Calculated properties

RPBE//r²SCAN+rVV10 gives the etch step HBr(g) → Br (on 1 Ru) + H (on 1 O) (HBr splitting its H-Br bond, starting over Ru and O) on bare RuO2(110) surface (A = 1.18 nm² per surface cell) (remark: not checked against measurements; its electronic state is in doubt; r2SCAN+rVV10's magnetism here may be an artefact) a reaction energy relative to the separated reactants of -1.48 eV.
r²SCAN+rVV10//rev-vdW-DF2 gives cyclo[CH2CHCHCHCHCH]* decomposition to C6H6* and adsorbed atomic hydrogen on the (111) surface of molybdenum (remark: not checked against measurements) a ΔE_rxn (species adsorbed separately) of -0.73 eV.
RPBE//rev-vdW-DF2 gives the reaction CH3N(CH3)CH2CHN(CH2)CH2* → CH2CHN(CH2)CH2* + N(CH3)2* on Si-terminated NiSi2(111) (remark: not checked against measurements) a ΔE_rxn (species adsorbed separately) of -0.79 eV.
RPBE//r²SCAN+rVV10 gives the reaction O-H* + O-Zr(C5H5)(NMe2)2* → (O)2Zr(C5H5)(NMe2)* + HNMe2 (later ligand exchange; following O-H* + ZrCp(NMe2)3 → O-Zr(C5H5)(NMe2)2* + HNMe2; the grafted Zr is bonded to one O of the surface) on amorphous SiO2 with 4.1 OH per nm² (1.45 nm² cell) (remark: not checked against measurements; one patch of a glass that a learned potential made) a reaction energy to the separated products of -0.36 eV, a reaction energy with products still adsorbed of -0.02 eV and an energy of desorption of the gaseous product of -0.35 eV.